{"compound": "CsBaI3", "space_group": "Pnma", "system": "(001) surface, 10.1 Å film", "method": "PET-OMat-S (machine-learned potential)", "surface energy [J m⁻²]": 0.12}
{"compound": "MoGeSi(010) slab", "space_group": "P21/m", "system": "5.1 Å thick layer", "method": "DFT (PBE)", "near-Fermi-level density of states (DOS, window half-width ≈ 0.2 eV) [states/eV per atom]": 0.588}
{"compound": "Ca4GeN4", "space_group": "P21/c", "system": "Al substituting for Ge, 1 in 4", "method": "DFT (PBEsol)", "a [angstrom]": 9.170, "unit cell dimension b [angstrom]": 5.981, "c lattice constant [angstrom]": 11.08, "average nearest-neighbor distance at the 4-coordinate dopant site [angstrom]": 1.920, "ΔV/V (per-atom volumes) [%]": -0.060}
{"compound": "OsSi", "space_group": "R3", "system": "biaxially strained by +1% in the (111) plane", "method": "DFT (PBEsol)", "a [angstrom]": 6.774, "c lattice constant [angstrom]": 8.186}
{"compound": "PbBr2", "space_group": "P63mc", "method": "rVV10", "a [angstrom]": 4.461, "c lattice constant [angstrom]": 12.36, "D_calc [g/cm³]": 5.721, "⟨d_NN⟩ [angstrom]": 3.083, "mean interlayer distance [angstrom]": 6.181, "observed": "PbBr2 (Pnma): density = 6.66 g/cm³ (given as specific gravity)"}
{"compound": "θ-TaN", "system": "oxygen incorporated on the nitrogen sublattice (ON), doped with 25% oxygen", "method": "DFT (PBEsol)", "a [angstrom]": 2.918, "c lattice constant [angstrom]": 2.911, "average nearest-neighbor distance at the 6-coordinate dopant site [angstrom]": 2.240, "ΔV/V (per-atom volumes) [%]": 0.741}
{"compound": "RuB2-type OsB2", "method": "r2SCAN meta-GGA", "near-Fermi-level density of states (DOS, window half-width ≈ 0.4 eV) [states/eV per atom]": 0.201}
{"compound": "KIn3(110) slab", "space_group": "Fm-3m", "system": "5.4 Å thick layer", "method": "DFT (PBEsol)", "work function [eV]": 2.71}
{"compound": "Ni3Al4", "space_group": "C2/m", "method": "DFT (PBE)", "atomic volume [A^3/atom]": 14.5}
{"compound": "fcc Pt(001) slab", "system": "11.9 Å thick layer", "method": "DFT (PBE)", "remark": "doubtful", "near-Fermi-level density of states (DOS, window half-width ≈ 0.2 eV) [states/eV per atom]": 1.962}
{"compound": "AgTe2Se", "space_group": "I4/mmm", "method": "PET-OMAD-S (machine-learned potential)", "heat of formation [eV atom⁻¹]": -0.03}
{"compound": "KAlTe2", "space_group": "I4/mcm", "system": "germanium incorporated on the aluminum sublattice (GeAl), -2% biaxial strain in the (001) plane, 1/8 doping", "method": "r2SCAN meta-GGA", "remark": "doubtful: it includes the strain energy of another functional's geometry", "energy of substitution [eV]": 1.91}